monoclinic HfO2 [P21/c], F on O's site next to La on Hf's site, charge 0, on the O site with 3 Hf at 2.04 to 2.14 Å / r2SCAN / O Bader charge averaged over 2 atoms located 3.7 Å from the center of the defect: -1.33 e / q$_{Bader}$(O) for one atom 3.8 Å from the defect center: -1.35 e / q$_{Bader}$(O) for one atom 4.6 Å from the defect center: -1.34 e / q$_{Bader}$(O) for one atom 4.8 Å from the defect center: -1.34 e / q$_{Bader}$(O) for one atom 5.3 Å from the defect center: -1.29 e
hydroxylated (111) surface of bixbyite-type In$_2$O$_3$ with a bridging OH coverage of 3.4 nm⁻², O atom (in C2H3O2; bonded to C, and to In of the surface; one of 2 alike) of the adsorbed product of the step OH* + AcOH → OAc* + H2O, coverage 0.56 × 10¹⁴ cm⁻² / r2SCAN on r2SCAN+rVV10 geometries (remark: the product may have lower forms) / atoms-in-molecules (AIM) charge on O in the ground state: -1.25 e / net Bader charge of the core-ionized oxygen atom, core-hole charge included: -0.73 e / core-hole-induced increase in the adsorbate's Bader electron count (overestimates CT): 0.19 / spread of the O 1s initial-state shifts across like atoms (highest minus lowest): 0.06 eV
HfZrO4 [Pc], La on Zr's site next to Ti on Hf's site, polar orthorhombic phase, Hf and Zr in alternate (001) planes, charge -1 / r2SCAN / q$_{Bader}$(O) for one atom 4.2 Å from the defect center: -1.33 e
W$_2$C [P$\bar{3}$1m], bound O–vacancy pair, with the vacancy on the C site,, minimum-energy C position, O coordination: 4 W + 2 C / r2SCAN / partial charge on oxygen from Bader analysis: -1.25 e / Bader atomic volume of oxygen: 8.1 Å3
Hf$_{0.5}$Zr$_{0.5}$O$_2$ (orthorhombic) between TiN(111) contacts, O atom (bonded to 1 Zr at 2.02 Å and 3 Ti at 2.09 to 2.11 Å; 3.0 Å from the defect's centre; 1.1 Å outside the electrode's outer plane that the polarization points towards) at interstitial N (1.4 Å outside the electrode's outer plane that the polarization points towards) in a stack / r2SCAN (remark: one small model of the interface; the stack's own moments are left out) / oxygen net charge from Bader partitioning of the ground-state density: -1.35 e
α-cristobalite SiO2(101) with 4.9 single silanols per nm², O atom (in C5H15N2O3Sn; bonded to 2 O) of the adsorbed product of the step O-SnMe(NMe2)2* + O3 → O-Sn(NMe2)2(OOOMe)* (earlier: SnMe(NMe2)3 binds at O-H and loses NMe2 as HNMe2), coverage 0.61 per nm² / r2SCAN on r2SCAN+rVV10 geometries (remark: the product may have lower forms) / atoms-in-molecules (AIM) charge on O in the ground state: -0.07 e
monoclinic HfO2(010) between TiN(001) electrodes with 7.5 more O per nm², O atom (bonded to 1 Al at 1.83 Å and 2 Hf at 2.02 to 2.19 Å; bonded to the added Al; 1.9 Å into the monoclinic HfO2(010) from the electrode's outer plane) at Al on Ti's site (in the electrode's outer plane) in a stack / r2SCAN (remark: one small model of the interface) / oxygen net charge from Bader partitioning of the ground-state density: -1.46 e / occupancy gain of the atom carrying the core hole (states within about ±1 eV of E$_F$): 0.00
hydroxylated hexagonal La$_2$O$_3$(0001) surface at a coverage of 10.0 OH nm⁻², surface O atom (bonded to H and 2 La, and to Zr of the adsorbate; donating an H bond to O; level with the adsorbate-free surface's top heavy atom; one of 2 alike) beside the adsorbed product of the step O-H* + ZrCl4 → O-ZrCl3* + HCl, coverage 0.83 × 10¹⁴ cm⁻² / r2SCAN on r2SCAN+rVV10 geometries (remark: one of several forms of this termination; the surface is metastable, as it has a lower form; the product may have lower forms; a little less sure, as it converged slowly) / net Bader charge of the core-ionized oxygen atom, core-hole charge included: -0.84 e
clean Ge(100)-p(2×2) with buckled dimers, O atom (bonded to 2 O) of intact adsorbed O3, coverage 0.78 × 10¹⁴ cm⁻² / r2SCAN on r2SCAN+rVV10 geometries (remark: at best metastable, as a reacted form is lower; less sure, as electrons probably drifted into a level that the hole pulls down) / net Bader charge of the core-ionized oxygen atom, core-hole charge included: -0.01 e / core-hole-induced increase in the adsorbate's Bader electron count (overestimates CT): 0.57
clean anatase TiO$_2$(101), surface O atom (bonded to 2 Ti, and to Al of the adsorbate; level with the adsorbate-free surface's top heavy atom) beside intact adsorbed AlMe2Cl, coverage 0.86 × 10¹⁴ cm⁻² / r2SCAN on r2SCAN+rVV10 geometries / atoms-in-molecules (AIM) charge on O in the ground state: -1.32 e / net Bader charge of the core-ionized oxygen atom, core-hole charge included: -0.83 e
cubic Y2O3 [Ia-3], Hf on Y's site next to Zr on Y's site, charge 0, on the Y site with 6 O at 2.25 to 2.33 Å, atom: O with 1 Hf at 2.02 Å and 2 Y at 2.24 to 2.31 Å, 2.0 Å from the defect / r2SCAN / QTAIM atomic charge of O in the ground state: -1.40 e / change in O Bader charge relative to the perfect crystal: 0.07 e
sapphire (Al$_2$O$_3$), hafnium–zirconium defect pair (Hf$_{\mathrm{Al}}$–Zr$_{\mathrm{Al}}$), charge 0, atom: O with 2 Al at 1.83 to 1.84 Å, 1 Hf at 2.15 Å and 1 Zr at 2.19 Å, 2.1 Å from the defect / r2SCAN / QTAIM atomic charge of O in the ground state: -1.54 e / change in O Bader charge relative to the perfect crystal: 0.13 e
monoclinic Ga$_2$O$_3$, fluorine–magnesium defect pair (F$_{\mathrm{O}}$–Mg$_{\mathrm{Ga}}$), charge 0, O position with CN 3 and d(O–Ga) = 1.84–1.94 Å, plus Ga position with CN 6 and d(Ga–O) = 1.94–2.07 Å / r2SCAN / O Bader charge averaged over 2 atoms located 2.2 Å from the center of the defect: -1.34 e / q$_{Bader}$(O) for one atom 2.3 Å from the defect center: -1.35 e / q$_{Bader}$(O) for one atom 2.4 Å from the defect center: -1.35 e / q$_{Bader}$(Ga) for one atom 2.5 Å from the defect center: 2.00 e / q$_{Bader}$(Ga) for one atom 2.6 Å from the defect center: 1.94 e / q$_{Bader}$(O) for one atom 3.0 Å from the defect center: -1.29 e
monoclinic ZrO$_2$ [P2$_1$/c], carbon–yttrium defect pair (C$_{\mathrm{O}}$–Y$_{\mathrm{Zr}}$), net charge -1, at the O lattice position having 4 Zr atoms 2.15 to 2.27 Å away / r2SCAN / q$_{Bader}$(O) for one atom 2.3 Å from the defect center: -1.36 e / q$_{Bader}$(O) for one atom 2.4 Å from the defect center: -1.36 e / q$_{Bader}$(Zr) for one atom 2.6 Å from the defect center: 2.48 e / q$_{Bader}$(Zr) for one atom 2.7 Å from the defect center: 2.51 e / q$_{Bader}$(O) for one atom 2.7 Å from the defect center (lower of 2 distinct values at this distance): -1.32 e / Bader charge of one O atom 2.7 Å from the defect center (higher value of the 2 types at that distance): -1.16 e
ZrSiO$_4$ [I4$_1$/amd], phosphorus–vacancy defect pair (P$_{\mathrm{Si}}$–Va$_{\mathrm{O}}$), charge +1, atom: O with 1 P at 1.60 Å and 2 Zr at 2.28 Å, 1.6 Å from the defect / r2SCAN / QTAIM atomic charge of O in the ground state: -1.47 e / change in O Bader charge relative to the perfect crystal: 0.01 e
AlN(0001), with three F for every four top Al atoms, O atom (bonded to C) of intact adsorbed CO, coverage 1.00 per nm² / r2SCAN on r2SCAN+rVV10 geometries (remark: the slab has an unscreened polarization field; a bond of the surface opens; less sure, as electrons probably drifted into a level that the hole pulls down) / net Bader charge of the core-ionized oxygen atom, core-hole charge included: -0.58 e / core-hole-induced increase in the adsorbate's Bader electron count (overestimates CT): 0.43